Calculated properties

Calculations on Li4Cr3Ni3O12 (space group F222) with r2SCAN yield a magnetic moment of 0.5 μB per atom. With PBE+U, we obtain for Mn2SbPO6 (space group Cmcm) a magnetic moment of 0.0 μB per atom. With r2SCAN, we obtain for FeHfF7 (space group P21/m) a magnetic moment of 0.0 μB per atom. Calculations on Fe2Co3Pt3 (space group R-3m) with WC yield a magnetic moment of 1.5 μB per atom. With WC, we obtain for Zr2MoSnTe8 (space group P2/m) a magnetic moment of 0.1 μB per atom. Calculations on CdMnGeO4 (space group Imma) (+2.4% biaxial strain in the (001) plane) with PBEsol yield a magnetic moment of 0.0 μB per atom. Calculations on MnP-type FeAs (space group Pnma) with PBE yield a magnetic moment of 0.0 μB per atom. Calculations on CuInSn2O6 (space group Pmm2) (-2.4% uniaxial strain along [001]) with PBEsol yield a magnetic moment of 0.0 μB per atom.